Sr-substituted polar orthorhombic HfO2 with Sr on 3.12% of cation sites and 1.56% of the O sites vacant to compensate it, (001) thin film under +3% biaxial strain, one quasirandom Hf31SrO63 supercell by r2SCAN+rVV10 (remark: not checked against measurements) => lattice constant a 5.401 Å, lattice constant b 5.173 Å, lattice constant c 4.990 Å
acetic acid adsorbed on α-cristobalite SiO2(101) with 4.9 F per nm², coverage 0.61 per nm², intact by r2SCAN+rVV10 => shortest hydrogen bond (O-H···F, from the adsorbate's H to the acceptor) 2.00 Å, largest change in C-O bond length on adsorption -0.014 Å, largest change in O-H bond length on adsorption 0.003 Å, largest change in C-C bond length on adsorption -0.003 Å
*NH3 → *NH2 + *H on the Al/Sc-terminated Al3Sc(111) facet by rev-vdW-DF2 (remark: this method missed its lab check) => activation barrier from the adsorbed reactant 1.22 eV, energy of the transition state relative to the gas-phase reactant 0.19 eV
pristine W(110), HfI4 adsorbed on a full inhibitor layer of acetylacetone (enol) (bound by Hacac → C5H7O2* + ½ H2; 2.7 per nm²), less one molecule per cell,, slab cell with a surface area of 1.48 nm² by r2SCAN+rVV10 => shortest distance from the molecule's Hf to the surface's W 2.82 Å, height of the precursor's Hf above the undisturbed layer's top heavy atom -1.0 Å, net Bader charge of the adsorbed molecule -0.45 e
diamond cubic silicon (Fd-3m, no. 227), Ni_{i}–B_{Si} pair, N↑ − N↓ equivalent to 1 μB at q = 0 and 0 μB at q = -1 by DD-r2SCAN (remark: such values missed their lab check) => emission width at 0 K (electron capture at charge 0) 0.08 eV, emission width at 0 K (hole capture at charge -1) 0.11 eV
rutile-type TiO2 with 2 substitutional Al on the Ti sublattice and 1 vacancy on the O sublattice per 8-formula-unit cell, lowest-energy configuration found, (110) film epitaxially strained to IrO2, space group Cm, axes of the ideal rutile cell with a ≤ b by r2SCAN+rVV10 (remark: not checked against measurements) => lattice constant a 4.449 Å, lattice constant b 4.449 Å, lattice constant c 3.161 Å, volume per formula unit 31.28 Å³, largest deviation of a cell angle from 90° 1.1 degrees
dimolybdenum nitride (I41/amd, no. 141), Cu diffusion by exchange with a vacancy, replacing molybdenum, with a molybdenum-site vacancy as its partner by DFT-r2SCAN (remark: this method missed its lab check; the host's order may not be its lowest; the perfect host can distort, which makes this less sure; may not be converged with the cell's size) => activation energy of diffusion at a fixed vacancy concentration 2.90 eV
AlMe3 adsorbed on fluorinated α-Al2O3(0001), with 15.3 bridging F per nm², intact molecule, surface coverage 0.73 nm^-2 by r2SCAN+rVV10 => deformation energy of the surface 0.02 eV, deformation energy of the adsorbate 0.02 eV, interaction energy of the deformed adsorbate and surface -0.44 eV, nonlocal dispersion term of the adsorption energy -0.28 eV
gas-phase reaction InMe3(SMe2) → InMe3 + Me2S by a collision-limit estimate on CCSD(T)//PBE0-D3(BJ) (remark: not checked against measurements) => log10 of an upper bound on the high-pressure rate constant in s⁻¹ (200 °C) 11.5, log10 of an upper bound on the high-pressure rate constant in s⁻¹ (300 °C) 12.6
Ag–In pair (neutral atoms, isolated), lowest electronic state found, classical scattering, repulsive part of the potential, Ag projectile on a stationary In target, lab-frame energy by scalar-relativistic r2SCAN (remark: not checked against measurements) => nuclear stopping cross section (at 194 eV) 522 eV Å², nuclear stopping cross section (at 582 eV) 1010 eV Å², nuclear stopping cross section (at 1939 eV) 1880 eV Å², nuclear stopping cross section (at 5818 eV) 3090 eV Å²
bare m-HfO2(001) surface, surface Hf atom (bonded to 6 O; 0.8 Å below the adsorbate-free surface's top heavy atom) beside reacted HF (split into F (on Hf) and H (on O)), adsorbed at an areal density of 0.95/nm² by r2SCAN on r2SCAN+rVV10 geometries (remark: the surface is metastable, as it has a lower form; other products may be lower) => Bader charge of Hf (ground state) 2.65 e, Bader charge of Hf (with the core hole, counting its charge) 2.79 e
bare Rh(111) surface, surface Rh atom (bonded to 9 Rh, and to N and Hf of the adsorbate; 0.2 Å above the adsorbate-free surface's top heavy atom; one of 2 alike) beside the adsorbed product of the step Hf(NMe2)4 → Hf(NMe2)3* + NMe2*, adsorbed at an areal density of 1.01/nm² by PBEsol ΔSCF on r2SCAN+rVV10 geometries (remark: its lab check passed, but had no case like this; the product may have lower forms) => core-level Rh 3d5/2 binding energy (from the Fermi level, calibrated to one measured line) 307.11 eV, core-level Rh 3d5/2 binding-energy shift (relative to the substrate's own line) -0.11 eV
CH2NH adsorbed on Ni-terminated δ-Ni2Si(100) (axes b < a < c) by rev-vdW-DF2 (remark: this method missed its lab check) => adsorption energy (negative if bound) -1.55 eV, formation energy (against CH4(g), NH3(g) and H2(g)) 0.85 eV
gas-phase dissociative ionization e⁻ + TaPhF4 → TaF4 + Ph⁺ + 2 e⁻ by ωB97M-V//ωB97X-D3(BJ) (remark: not checked against measurements) => thermochemical threshold energy at 0 K 11.59 eV
wurtzite AlN alloyed with Zn and Si at 16.7% and 16.7% of the cation sites, respectively, (0001) thin film under -3% biaxial strain, one quasirandom Al32Zn8Si8N48 supercell by DFT-r2SCAN (remark: the same calculation in r2SCAN+rVV10 missed its lab check) => electromechanical coupling kt² 1.3 %
O_N substitution in the TiN(001)/amorphous SiO2/TiN(001) sandwich containing 1.7 extra O per nm², electrode side of interface 2, 4.2 Å from the interface, 6 Ti neighbours, 8.6×10¹³ /cm² by DFT-r2SCAN (remark: one site in one model; not checked against measurements) => formation energy at the electrode's Fermi level (against O2 molecules and N2 molecules) -1.54 eV
bare Mo(110) surface, C atom (in C6H16NSi; bonded to H, N and 2 C; one of 2 alike) of reacted SiH3(NiPr2) (split into C6H16NSi (on Mo) and H (on Mo)), adsorbed at an areal density of 0.89/nm² by r2SCAN+rVV10 (remark: other products may be lower) => bond length C-H 1.09 Å, bond length C-N 1.47 Å, bond length C-C 1.53 Å, height above the adsorbate-free surface's top heavy atom 4.5 Å
α-AlF3 (R-3c), Fe on Al's site by DFT-HSE06 (remark: this method missed its lab check on levels) => zero phonon line (hole capture at charge -1) 6.52 eV, relaxation energy (hole capture at charge -1) 1.48 eV, mean phonon energy (hole capture at charge -1) 80 meV, lower bound on the Huang Rhys factor (hole capture at charge -1) 18.4, classical barrier to nonradiative capture (hole capture at charge -1) 4.31 eV, emission peak if radiative (hole capture at charge -1) 5.04 eV
AuCu3-type Sn3Y, at the r2SCAN equilibrium geometry by DFT-r2SCAN => ballistic conductance per area (across the (001) plane) 0.841 ×10¹⁵ S/m², ballistic conductance per area (across the (110) plane) 0.811 ×10¹⁵ S/m², ballistic conductance per area (across the (111) plane) 0.805 ×10¹⁵ S/m²
wurtzite GaN alloyed with Sc at 41.7% of cation sites, where Sc-containing and Sc-free basal cation planes alternate, Ga28Sc20N48 cell at zero stress, most favorable ferroelectric switching path found without constraints in 48 formula units by DFT (LDA) (remark: not checked against measurements) => switching barrier 73.5 meV per formula unit
doubly H-occupied O vacancy in amorphous gallium zinc oxide (Ga/Zn = 2/1), site-averaged, Fermi level at the conduction band minimum (n-type limit), ½O2 and ½H2 references by HISS (remark: a learned potential made the glass; not checked against measurements) => formation energy (charge +2) 5.27 eV, formation energy (charge 0) 4.40 eV
amorphous InGaZnO4 (a-InGaZnO4), In atom (bonded to 5 O; 3.60 Å from the defect) at an O vacancy holding two H (charge +2; as one H on metal and a hydroxyl; the missing O was bonded to 1 In and 2 Ga; nearest metals Ga at 1.9 Å, Ga at 2.1 Å, In at 2.3 Å, Zn at 2.9 Å and Zn at 3.1 Å) by HSE06 on r2SCAN geometries (remark: such values missed their lab check, which had only other elements; a learned potential made the glass; includes a lasting rearrangement of the glass) => quadrupole coupling C_Q of ¹¹⁵In -117 MHz
β-silicon nitride, O_{N}–Mg_{Si} pair, energetically preferred configuration in each charge state by DFT-r2SCAN (remark: not checked against measurements) => lowest principal value of the elastic dipole (positive if it expands the crystal) (charge -1, Fermi level at the valence band top) 6.6 eV, middle principal value of the elastic dipole (positive if it expands the crystal) (charge -1, Fermi level at the valence band top) 13.4 eV, highest principal value of the elastic dipole (positive if it expands the crystal) (charge -1, Fermi level at the valence band top) 16.0 eV
bare (001) surface of C54-TiSi2, N atom (bonded to 2 C and Si, and to Ti of the surface) of intact adsorbed SiMe2(NMe2)2, adsorbed at an areal density of 0.64/nm² by RPBE ΔSCF on r2SCAN+rVV10 geometries (remark: not checked against measurements; the thin slab distorts; the surface is metastable, as it has a lower form; the hole is probably overscreened in this small cell) => core-level N 1s binding-energy shift (relative to N bonded to 2 C and Si in gaseous SiMe2(NMe2)2, after adding the adsorbate-free surface's work function) -0.03 eV
Si–Si bond oxidation in SiH2(OH)-SiH3 (Si cluster model) by aqueous HO2⁻, extra explicit H2O: 3, etchant: 1 mol/L, reaction type: multistep oxidation by PBE0-D3(BJ)/SMD//B3LYP-D4 (remark: this method missed its lab check) => Gibbs energy barrier at 25 °C (largest rise from the reactants or any minimum reached first) 33.9 kJ/mol, log10 of the Eyring rate per bond in s⁻¹ (25 °C, 1 mol/L of etchant) 6.9
wurtzite gallium(III) nitride, F_{N}–Al_{Ga} pair, energetically preferred configuration in each charge state by DFT-r2SCAN (remark: not checked against measurements) => lowest principal value of the elastic dipole (positive if it expands the crystal) (charge +2, Fermi level at the valence band top) 2.5 eV, middle principal value of the elastic dipole (positive if it expands the crystal) (charge +2, Fermi level at the valence band top) 9.0 eV, highest principal value of the elastic dipole (positive if it expands the crystal) (charge +2, Fermi level at the valence band top) 9.4 eV
F-substituted hydroxylated hexagonal La2O3(0001) (rearranged OH termination, 5.0 OH replaced per nm²), A = 1.20 nm² per surface cell by RPBE//r2SCAN+rVV10 => shift of the vacuum level from the unmodified surface (against the potential deep in the slab) 0.56 eV
phosphosilicate glass (PSG) with P:Si = 1:8 (Si32P4O74 model), reaction Si-O + H2 → Si-H + H-O of one molecule with one Si-O bond, for one 1.62 Å bond taken as typical, leaving O linking 2 Si at 148°, attacked Si 4-fold coordinated by O, before uptake of the gas molecule by r2SCAN+rVV10 (remark: the glass is a bond-switching model) => Bader charge of the attacked Si 3.28 e, Bader charge of the leaving O -1.64 e
Cl–Hf pair (neutral atoms, isolated), energy: CM frame, scattering: classical, potential: repulsive part, state: lowest found by scalar-relativistic PBE0 (remark: not checked against measurements) => momentum-transfer cross section (at 100 eV) 4.15 Å², momentum-transfer cross section (at 300 eV) 2.54 Å², momentum-transfer cross section (at 1000 eV) 1.34 Å², momentum-transfer cross section (at 3000 eV) 0.692 Å²
the gas-phase dissociation SiF(OSiH3) → Si(OSiH3) + F by CCSD(T)//ωB97X-D3(BJ) (remark: not checked against measurements) => bond dissociation energy at 0 K 6.56 eV
Ag–Re pair (neutral atoms, isolated), state: lowest found, ratio: interaction energy / unscreened nuclear repulsion energy by scalar-relativistic r2SCAN (remark: not checked against measurements) => screening function (0.4 Å apart) 0.0622, screening function (0.45 Å apart) 0.0483, screening function (0.5 Å apart) 0.0380, screening function (0.6 Å apart) 0.0247, screening function (0.7 Å apart) 0.0165, screening function (0.8 Å apart) 0.0110
monoclinic (P21/c) Hf0.5Zr0.5O2 with La on 3.12% of the cation sites, Gd on 3.12% of the cation sites and compensating vacancies on 1.56% of the O sites, stress-free, one quasi-random Hf15Zr15LaGdO63 cell by DFT-r2SCAN (remark: not checked against measurements) => mean optical permittivity 4.66